Calculated properties

F3H6NiO3 in R3m was studied in PBEsol, where its electronic density of states near the Fermi level (within about 0.4 eV) equals 0.201 states/eV per atom and its spin polarization near E_F equals 98.08 %. Ca2GeNb2Sn in Cmcm (uniaxial [010] strain of -1%) was studied in r2SCAN+SOC, where its electronic density of states near the Fermi level (within about 0.4 eV) equals 0.615 states/eV per atom. Within rev-vdW-DF2, Ti4Se6TeS in P1 is found to have an electronic density of states near the Fermi level (within about 0.4 eV) of 0.363 states/eV per atom. Within PBEsol, Co3Mn2Ni3Pt4 in P2/m is found to have an electronic density of states near the Fermi level (within about 0.4 eV) of 1.270 states/eV per atom, a spin polarization near E_F of -19.37 % and a maximum site-projected spin moment of 3.201 μB. Within SCAN+rVV10, Ba5V5O14 in P-3m1 is found to have an electronic density of states near the Fermi level (within about 0.4 eV) of 0.259 states/eV per atom, a spin polarization near E_F of 95.78 % and a maximum site-projected spin moment of 2.036 μB. Nb3WFe2 in P4/mmm (spins ferromagnetic) was studied in PBEsol, where its electronic density of states near the Fermi level (within about 0.4 eV) equals 0.889 states/eV per atom, its spin polarization near E_F equals 27.30 % and its maximum site-projected spin moment equals 1.084 μB. Cd2HfN4Zr in Imma (Imma-type order, 62% pairs of dissimilar atoms) was studied in PBEsol, where its electronic density of states near the Fermi level (within about 0.4 eV) equals 0.122 states/eV per atom, its G_Hill equals 84.78 GPa, its Hill Young's modulus E_H equals 222.9 GPa, its frequency of the highest optical mode at Γ in the computed cell equals 611.0 cm-1, its energy relative to the P2/m ordering equals 100.8 meV atom⁻¹ and its Poisson's ratio (Voigt–Reuss–Hill average) equals 0.315. MnPb4 in Fmmm (+2% biaxial strain parallel to (001)) was studied in SOGGA (remark: not the ground state; doubtful: the average over energy may be far from the value at the Fermi level itself, and can even change the other way), where its electronic density of states near the Fermi level (within about 0.4 eV) equals 0.706 states/eV per atom. RuSi3Zr2 in P63/mmc was studied in vdW-DF3-opt1, where its electronic density of states near the Fermi level (within about 0.4 eV) equals 0.569 states/eV per atom. AlIrO4 in I41md was studied in MS-B86bl, where its electronic density of states near the Fermi level (within about 0.4 eV) equals 0.314 states/eV per atom. Within LDA, MnS4Zr2 in Fd-3m (in the ferromagnetic phase) is found to have an electronic density of states near the Fermi level (within about 0.4 eV) of 0.602 states/eV per atom, a spin polarization near E_F of -30.74 % and a maximum site-projected spin moment of 3.622 μB. Within BLYP, Ba2Nb5O9 in P4/mmm is found to have an electronic density of states near the Fermi level (within about 0.4 eV) of 0.213 states/eV per atom. Within GAM, C12H16Cl2AuN4O2 in P-1 (+1.6% equibiaxial strain in (001), other strain components zero) (remark: doubtful: the average over energy may be far from the value at the Fermi level itself, and can even change the other way) is found to have an electronic density of states near the Fermi level (within about 0.4 eV) of 0.074 states/eV per atom. Within r2SCAN+D3(BJ), S2Se5Sn4Te in P3m1 is found to have an electronic density of states near the Fermi level (within about 0.4 eV) of 0.138 states/eV per atom. Within HSE06, Cu5Mn3 in P2/m (using the Mn3Pd5 cell parameters) is found to have an electronic density of states near the Fermi level (within about 0.4 eV) of 0.313 states/eV per atom and a maximum site-projected spin moment of 4.458 μB. O12Sc6Ta in R-3 was studied in PBEsol, where its electronic density of states near the Fermi level (within about 0.4 eV) equals 0.580 states/eV per atom. Within r2SCAN, NiPd2Sc in P4/mmm (AFM stacking of FM (001) layers) is found to have an electronic density of states near the Fermi level (within about 0.4 eV) of 0.856 states/eV per atom and a maximum site-projected spin moment of 0.000 μB. Within r2SCAN, Cu4Ni in P42/m (4 GPa) is found to have an electronic density of states near the Fermi level (within about 0.4 eV) of 0.454 states/eV per atom. Au2MoPd9 in I4/mmm was studied in TM, where its electronic density of states near the Fermi level (within about 0.4 eV) equals 1.008 states/eV per atom. Within PBEsol, GePt2SiTa2 in Pmc21 (using the Ta2Ni2GeSi cell parameters) is found to have an electronic density of states near the Fermi level (within about 0.4 eV) of 0.475 states/eV per atom. ClCuLaNb2O7 in P4/mmm was studied in r2SCAN, where its electronic density of states near the Fermi level (within about 0.4 eV) equals 0.054 states/eV per atom, its spin polarization near E_F equals -61.43 % and its maximum site-projected spin moment equals 0.658 μB. AuBi8Pt3 in R-3 (using the Pt3AuSb8 cell parameters) was studied in BEEF-vdW, where its electronic density of states near the Fermi level (within about 0.4 eV) equals 0.337 states/eV per atom. Within r2SCAN, Co3Au3Sn2 in Pm (-1% uniaxial strain along [010]) is found to have an electronic density of states near the Fermi level (within about 0.4 eV) of 0.563 states/eV per atom and a maximum site-projected spin moment of 1.701 μB. Within r2SCAN, Ge3N4Nb3O6 in Amm2 is found to have an electronic density of states near the Fermi level (within about 0.4 eV) of 0.198 states/eV per atom.